Computed values

MoO2Cl2/Si-terminated Mo3Si(110) with an Cl precoverage of 7.4 nm⁻², lateral cell area: 1.35 nm²
functional: rev-vdW-DF2
remark: the layer rearranges into a higher form than its reference, and a lower one may exist
nearest-neighbour Mo_ads–Si_surf distance: 2.38 angstrom
shortest Mo_ads–Mo_surf distance: 2.70 angstrom
nearest-neighbour Cl_ads–Mo_surf distance: 2.68 angstrom
nearest-neighbour Cl_ads–Si_surf distance: 2.69 angstrom
nearest-neighbour O_ads–Si_surf distance: 1.68 angstrom
nearest-neighbour O_ads–Mo_surf distance: 2.14 angstrom